Calculations on H diffusion along the coincidence interface of Rh(111) with O-terminated α-quartz SiO2(0001) (matched at 13:4 surface cells, rotated by 13.9°, SiO2 strained by -1.5% and -1.5%) with DFT-r2SCAN (remark: this method missed its lab check; an idealized interface; some host atoms leave their sites in the lowest form; a lower state lies just beyond the searched zone) yield an interstitial hydrogen energy relative to the most stable hydrogen state there of 0.00 eV.
With RPBE, we obtain for interphase-boundary diffusion of H along coincidence-matched Ir(111)/β-Si₃N₄(0001) (matched at 25:3 surface cells, rotated by 30°, Si3N4 strained by 3.2% and 3.2%) (remark: the same calculation in r2SCAN missed its lab check; an idealized interface; some host atoms leave their sites in the lowest form) an interstitial hydrogen energy relative to the most stable hydrogen state there of 0.00 eV.